## Mo4S2Te3Se3 [Pm]
LDA results
CBM effective mass: 0.62 m₀

## MgIn5O8 [No. 216]
SevenNet-0 (machine-learned potential) results
bulk modulus: 131 GPa

## ZrMoN2 [No. 62], B_{N} (next to 3 Mo and 3 Zr), 1 in every 16 substituted
PBEsol results
electronic DOS in a window of about ±0.4 eV centered on the Fermi energy: 0.276 states/eV per atom

## Ba4Ni [Fdd2], neutral Ba vacancy (13-fold site), 30-atom cell, Ni-rich
PET-OMat-S (machine-learned potential) results
energy of formation: 0.9 eV

## CrCo5Ga4 [No. 123], (110) face, 4.0 Å thick film
HSE06 results
calculated band gap: 0.0 eV

## Ba7BiSb2O2 [No. 139], V_{Ba}^0 (site 2 of 3), 24 atoms/cell
HSE06 results
electronic DOS in a window of about ±0.4 eV centered on the Fermi energy: 0.008 states/eV per atom

## Hf4Nb2Al3C3 [No. 15], In_{Al} (site 2 of 2), 1 in every 6 substituted
PBEsol results
substitution energy E_sub: 0.1 eV

## ordered Sn0.125Si0.375Ge0.5 [No. 42], Sn_{Ge}^0 (site 4 of 4), 32-atom supercell, referenced to the pure elements
LDA results
energy of formation: 0.4 eV

## TiRhAs [No. 189], (10-10) face, 22.3 Å thick film
r2SCAN+SOC results
calculated band gap: 0.0 eV

## V2Pd5 [No. 15], (110) face, 8.7 Å thick film
HISS results
remark: doubtful
E_vac − EF: 4.5 eV

## RuIr4 [I4/m], (100) surface, 15.1 Å film
r2SCAN+rVV10 results
surface energy per unit area: 4.0 J/m^2

## PdNiCu2 [No. 166], (11-20) face, 7.8 Å thick film
HSE06 results
electronic DOS in a window of about ±0.2 eV centered on the Fermi energy: 0.228 states/eV per atom
spin polarization P close to the Fermi level: 9.25 %
max. atomic spin moment ms: 0.961 μ_B

## ZrTa7C4 [P3m1]
r2SCAN results
electronic DOS in a window of about ±0.4 eV centered on the Fermi energy: 0.349 states/eV per atom

## ordered In0.5Al0.5As0.5Sb0.5 [No. 160], Te_{Sb} (next to 1 Al and 3 In), 1 in every 8 substituted
r2SCAN results
calculated maximum gap around the Fermi energy: 0.444 eV
calculated energy gap between occupied and unoccupied states: 0.000 eV

## In6Se3S2 [No. 12]
LDA results
electronic DOS in a window of about ±0.4 eV centered on the Fermi energy: 0.232 states/eV per atom

## Y2CuTe, (010) film, about 11 Å thick (on the ordered crystal's own axes), with Se for the outermost Te
PBEsol results
electronic DOS in a window of about ±0.2 eV centered on the Fermi energy: 0.734 states/eV per atom

## Zr2Pt2Ga [No. 15], (100) face, 17.7 Å thick film
HSE06 results
remark: doubtful: it includes the strain energy of another functional's geometry
surface energy per unit area: 2.0 J/m^2

## Nb4Mo3Cr [No. 123]
r2SCAN results
calculated band gap: 0.0 eV

## TaSn2S4Se2 [No. 164]
r2SCAN+D3(BJ) results
electronic DOS in a window of about ±0.4 eV centered on the Fermi energy: 0.225 states/eV per atom

## Y2Ge3 [No. 71]
optB88-vdW results
remark: doubtful: it includes the strain energy of another functional's geometry
E_form: -0.8 eV per atom

## Fe3Se4 [No. 148], P_{Se} (4-fold site), 1 in every 16 substituted
HISS results
total magnetization of the cell: 31 μ_B
max. atomic spin moment ms: 3.033 μ_B

## CdHg6Te7 [No. 8], As_{Te} (site 6 of 7), 1 in every 21 substituted
r2SCAN-L results
remark: doubtful: it includes the strain energy of another functional's geometry
substitution energy E_sub: 1.0 eV

## V4InC2Sb [No. 187], Zn_{In}, 1 in every 4 substituted
r2SCAN+SOC results
remark: doubtful: it includes the strain energy of another functional's geometry
substitution energy E_sub: 0.2 eV

## Sr3Au2Al7 [No. 12], Hg_{Al} (7-fold site), 1 in every 21 substituted
SG4 results
remark: doubtful: it includes the strain energy of another functional's geometry
substitution energy E_sub: 0.0 eV